initially clean Mo(100) with 5.1 F atoms added per nm², recoil ejection of Mo from the surface, kick along the outward normal to Mo, 9 Mo-Mo and 1 Mo-F bonds to the surface, 1.48 Å below the highest atom, 0.79 nm² cell at 0 K; r2SCAN molecular dynamics (remark: not checked against measurements; r2SCAN probably overstates the slab's magnetism); estimated outward kinetic energy E_k retained by the molybdenum atom after ejection by a recoil of 7.082 eV: 0.11 eV; estimated outward kinetic energy E_k retained by the molybdenum atom after ejection by a recoil of 7.814 eV: 0.77 eV; estimated outward kinetic energy E_k retained by the molybdenum atom after ejection by a recoil of 9.939 eV: 2.59 eV
amorphous In-Zn oxide (In:Zn = 2:1), In atom (with a share of the trapped electrons; neighbours O at 2.15, 2.15, 2.19 and 2.59 Å; nearest metal In at 2.78 Å; 3.63 Å from the defect) at interstitial H (charge -1; as a hydroxyl; nearest metals Zn at 2.4 Å, In at 2.5 Å, Zn at 2.8 Å, Zn at 2.8 Å and Zn at 2.9 Å); r2SCAN ΔSCF (remark: not checked against measurements; a learned potential made the glass; it may ionize in a larger cell; metals trap two of the electrons, and in HSE06 such forms are almost never as stable as charge +1; includes a lasting rearrangement of the glass; without the cell's charged background, about 0.2 eV higher per unit of positive charge); core-electron binding energy shift ΔCEBE of In 3d from the In mean in the defect-free film: -0.21 eV
RhSi (Pnma), Al impurity, chemical potentials bounded by the elemental phases or spontaneous vacancy formation, competing compounds not considered; PBEsol on r2SCAN geometries (remark: the same calculation in r2SCAN missed its lab check); activation energy for Si-vacancy-mediated diffusion at equilibrium under Rh-rich conditions, referenced to the most stable site: 2.39 eV; activation energy for Si-vacancy-mediated diffusion at equilibrium under Si-rich conditions, referenced to the most stable site: 4.50 eV
Zr segregant at the Ti-terminated Mo(110)/TiN(111) coincidence interface, substitution at the most open Mo site, coverage one solute per 0.98 nm², 14 and 13 surface cells matched, relative rotation 0.8°, TiN strained 0.2% and -2.7%; r2SCAN meta-GGA (remark: not checked against measurements; an idealized interface, with no sites tried inside the TiN); dopant or impurity segregation energy, bulk Mo substitutional site as zero (negative if trapped): 0.13 eV
bare Pd(111), C atom (in CH3In; bonded to 3 H and In) of reacted InMe3 (split into CH3In (on Pd) and 2 × CH3 (on Pd)), coverage 0.95 per nm²; r2SCAN on r2SCAN+rVV10 geometries (remark: other products may be lower; a charge-transfer final state, so the main line may lie higher); atoms-in-molecules (AIM) charge on C with the core vacancy present and its charge counted: -1.18 e; increase in the adsorbate's Bader electron population with the core hole (an overestimate of the charge transfer): 0.85
amorphous Ga-Zn-O with Ga:Zn = 1:1, Zn atom (bonded to 4 O; 2.69 Å from the defect) at interstitial H (charge -1; as a hydroxyl; nearest metals Zn at 2.4 Å, Zn at 2.5 Å, Ga at 2.6 Å, Ga at 2.7 Å and Zn at 2.7 Å); LAK on r2SCAN geometries (remark: such values missed their lab check; a learned potential made the glass; metals trap two of the electrons; includes a lasting rearrangement of the glass; the sign means little, as η is near 1); C_Q (e²qQ/h) of ⁶⁷Zn: 20.4 MHz
substitutional Co on Mo sites at the MoSi2(110)/TiN(111) interface (tetragonal MoSi2, Ti-terminated TiN), areal solute density 1/0.71 nm⁻², commensurate 4:9 surface cells, θ = 0.1°, ε(TiN) = 0.9%, 0.6%; r2SCAN meta-GGA (remark: not checked against measurements; an idealized interface, with no sites tried inside the TiN); E_seg at the most stable segregation site, relative to a substitutional site in bulk MoSi2 (negative if bound): -1.82 eV
amorphous In-Ga-O with In:Ga = 2:1, In atom (neighbours O at 2.11, 2.12, 2.16, 2.19, 2.29 and 2.35 Å; nearest metal Ga at 3.05 Å; 2.94 Å from the defect) at interstitial H (charge +1; as a hydroxyl; nearest metals Ga at 2.4 Å, Ga at 2.4 Å, Ga at 2.4 Å, In at 2.8 Å and In at 2.9 Å); HSE06 on r2SCAN geometries (remark: such values missed their lab check, which had only other elements; a learned potential made the glass); quadrupole coupling constant C_Q of ¹¹⁵In: -144 MHz; electric-field-gradient (EFG) asymmetry η: 0.71
A-La2O3, Sn_La, total spin moment of 1 μB in the 0 charge state and 0 μB in the -1 charge state; HSE06 hybrid DFT (remark: one charge is never the lowest (negative U)); (0/1−) charge transition level above the VBM: 2.64 eV; (0/1−) charge transition level below the CBM: 2.60 eV
reaction Ni(iPr-dad)2(g) + 24 H2O(g) → Ni(s) + 12 CO2(g) + 4 HCN(g) + 38 H2(g), iPr-dad: 1,4-diisopropyl-1,4-diazabutadiene; ωB97M-V with measured sublimation enthalpies (remark: this method missed its lab check); ΔH_298K for the reaction: 17.59 eV
4H-SiC, Ir_Si, 4H polytype, charge +1, on the Si site with 4 C at 1.88 to 1.89 Å, atom: C with 3 Si at 1.90 Å and 1 Ir at 1.98 Å, 2.0 Å from the defect; r2SCAN meta-GGA; net Bader charge on C in the ground state: -2.06 e; Bader charge difference Δq of C (defective minus pristine crystal): 0.67 e
clean AlSb(110), reaction H2O(g) → OH* + H* (dissociative adsorption; OH goes to the Al atom and H to the Sb atom) at two bonded surface atoms (bare Al and bare Sb), 1.61 nm² cell; transition-state theory on RPBE//r2SCAN+rVV10 (remark: r2SCAN+rVV10 missed its lab check on barriers); log₁₀ of the rate of crossing the barrier from the gas, per free site, in s⁻¹, at p = 1 Torr and T = 400 °C: 0.8; log₁₀ of the rate of crossing the barrier from the gas, per free site, in s⁻¹, at p = 1 Torr and T = 550 °C: 1.2; log₁₀ of the rate of crossing the barrier from the gas, per free site, in s⁻¹, at p = 1 Torr and T = 700 °C: 1.5; lg(k/s⁻¹), adsorbed state → TS, at 400 °C: 6.7; lg(k/s⁻¹), adsorbed state → TS, at 550 °C: 7.9; lg(k/s⁻¹), adsorbed state → TS, at 700 °C: 8.7